LDA on r2SCAN+rVV10 geometries predicts that a T-phase (P42/nmc) Hf₀.₅Zr₀.₅O₂ (112) film with 10 layers of metal ions and vacuum on both sides (pristine surface, alternating planes of hafnium and zirconium, indexed using lattice parameters 3.6, 3.6 and 5.2 Å) (remark: not checked against measurements; it may have no barrier to the lower form; only metastable) has a specific surface energy (mean of both faces) of 1.86 J/m^2, a total energy relative to the bulk m-phase (P21/c) of 509.3 meV per cation and a magnitude of the vacuum potential step across the slab of 0.00 eV. LDA on r2SCAN+rVV10 geometries predicts that a free-standing (110) film of 8 cation layers cut from polar orthorhombic (Pca21) HfO2 (polar axis c, with 3 × (O added as a peroxide) on each face per 36 Å² cell) (remark: not checked against measurements) has a specific surface energy (mean of both faces, relative to the crystal and free O2 at 0 K) of 1.91 J/m^2, a ΔE vs. bulk m-phase (P21/c) and free O₂ at 0 K of 591.8 meV per cation, a bulk energy of the parent phase with respect to monoclinic P21/c bulk of 48.6 meV per cation, an adsorption energy per O atom as peroxide, relative to the bare film and O₂ (negative if favorable) of 0.027 eV and a magnitude of the vacuum potential step across the slab of 0.38 eV. PBEsol on r2SCAN+rVV10 geometries predicts that a vacuum-separated ZrO₂ (011) slab containing 8 cation layers and constructed from the monoclinic structure (space group P21/c) (1×2 lateral cell, bare surfaces) (remark: not checked against measurements) has a specific surface energy (mean of both faces) of 1.49 J/m^2, a total energy relative to the bulk m-phase (P21/c) of 441.0 meV per cation and a magnitude of the vacuum potential step across the slab of 0.00 eV.